Compound & Symmetry & Case & Functional & Remark & Result \\
\hline
Sn₂ZrTiO₆ & Fm-3m & - & WC & - & conduction-band effective mass 0.24 m_e \\
AlCl₃ & C2/m & at p = 1 GPa & DFT-LDA & - & hole effective mass m_h* harmonically averaged over directions 1.389 m_e \\
Si2SnGe & P31m & -2% biaxial strain in the (0001) plane & GFN1-xTB (tight binding) & - & E_strained − E_unstrained 8.944 meV atom⁻¹; mean in-plane stress (negative in compression) -2.939 GPa \\
Ga₂SeTe₂ & - & nanosheet & LDA+SOC & - & theoretical band gap 0.00 eV \\
spinel Lu₂CdSe₄ & - & - & PET-OMat-S (machine-learned potential) & - & V/N 28.2 A^3/atom \\
L12 Pd₃Sn & Pm-3m & +1% [111] uniaxial strain & GGA-PBE & without LO-TO splitting & highest phonon wavenumber at q = 0 (without LO–TO splitting) 187 cm^-1 \\
AlGe₂TaO₆ & Fm-3m & - & GGA-PBEsol & doubtful & hole effective mass m_h* harmonically averaged over directions 0.415 m_e \\
ordered Zr₀.₅Ti₄.₅Ge₃ & Amm2 & at p = 6 GPa & MACE-MPA-0 (machine-learned potential) & - & V/N 15.9 A^3/atom \\
L10 NiPd & - & sheared by +3.6% between the [100] and [001] axes & PET-OMat-S (machine-learned potential) & - & E_strained − E_unstrained 5.495 meV atom⁻¹; shear stress τ 3.710 GPa \\
ordered W₀.₅Mo₀.₅S₂ & P-6m2 & - & vdW-DF & - & conduction-band effective mass 0.74 m_e \\
LaInN₂ & P4/mmm & - & PET-OMat-S (machine-learned potential) & - & shear modulus (VRH average) 58.48 GPa; VRH-averaged elastic modulus E 150.4 GPa; single-crystal elastic constant C11 193.6 GPa; single-crystal elastic constant C12 57.48 GPa; single-crystal elastic constant C13 91.08 GPa; single-crystal elastic constant C33 189.0 GPa \\
ordered Hf₀.₆Zr₀.₄N & Immm & - & PET-OMat-S (machine-learned potential) & - & V/N 11.8 A^3/atom \\